Crystal & System & Functional & Remark & ΔE$_{ads}$, reactive, from the gas phase (exothermic < 0) [eV] \\
\hline
trisilylamine adsorbed on Ge(100)-(2×1), with one Cl on each dimer atom & coverage 0.78 per nm², reacted: split into Si3NH8Cl (with Cl from the surface, unbound) and H (on Ge), 1 Si-H bond opened & rev-vdW-DF2//r²SCAN+rVV10 & not checked against measurements; other products may be lower & -0.77 \\